Calculated properties

Mg_Ga-V_N in wurtzite GaN (charge +1, spin 1/2, about Cs symmetry, nucleus: Ga with 4 N at 1.93 to 1.98 Å, 3.06 Å from the atom with the most spin, mean of 2 alike, the higher in isotropic coupling's size of 2 such) was studied in hybrid DFT (HSE06) (remark: this charge is never the stable one), where its nuclear quadrupole coupling constant (NQCC) of gallium-69 equals 12.0 MHz, its electric field gradient asymmetry parameter equals 0.50, its net unpaired spin inside the atomic Voronoi polyhedron equals 0.004 electrons, its s-orbital spin population in the atom's PAW sphere equals 0.002 electrons, its net p-electron spin within the atom's projector augmented-wave sphere equals 0.002 electrons and its d-orbital spin population in the atom's PAW sphere equals 0.001 electrons.
An O atom (bonded to 3 In and 1 Ga at 2.02 to 2.27 Å) in amorphous oxide with a metal composition of In:Ga:Zn = 2:1:1 (defect-free, quenched sample 2) was studied in DFT (r2SCAN) (remark: such values missed their lab check; a learned potential made the glass), where its ¹⁷O quadrupolar coupling constant C_Q equals -3.68 MHz and its quadrupolar asymmetry parameter ηQ equals 0.47.
RuO4 adsorbed on a full inhibitor layer of acetic acid (bound by AcOH + OH* → C2H3O2* + H2O; 3.4 per nm²), less one molecule per cell, on amorphous SiO2 with 4.1 OH per nm² (1.45 nm² cell) was studied in transition-state theory on optB88-vdW//r²SCAN+rVV10 (remark: not checked against measurements; one patch of a glass that a learned potential made; the slab has a lower form; with estimated vibrations), where its molecular desorption activation energy from the local Arrhenius slope at 250 °C equals 0.45 eV, its 150 °C rate constant for desorption as the intact molecule, as log10(k/s⁻¹) equals 10.1, its 250 °C rate constant for desorption as the intact molecule, as log10(k/s⁻¹) equals 11.1 and its 350 °C rate constant for desorption as the intact molecule, as log10(k/s⁻¹) equals 11.8.
Within rev-vdW-DF2, the reaction CNH2* → CNH* + H* on Ru(10-11) is found to have a N-H separation at the saddle point for the dissociating bond of 1.46 Å, a modulus of the imaginary harmonic frequency of the transition structure on a rigid slab of 1322 cm^-1, a net charge on the adsorbate at the saddle point (Bader partitioning) of -0.60 e and a ΔZPE‡ (forward) of -0.26 eV.